Simulation summary

A C atom (bonded to 3 H and N; one of 6 alike) of intact adsorbed SiH(NMe2)3 on pristine monoclinic ZrO₂(-111) (adsorbed at a surface density of 0.75 × 10¹⁴ per cm²) was studied in r2SCAN on r2SCAN+rVV10 geometries, where its ground-state partial charge on C from Bader analysis equals 0.40 e, its QTAIM charge of C in the presence of the core hole, including the hole's charge equals -0.73 e, its core-hole-induced increase in the adsorbate's Bader electron count (overestimates CT) equals 0.12 and its highest minus lowest initial-state C 1s core-level shift (CLS) among like atoms equals 0.50 eV.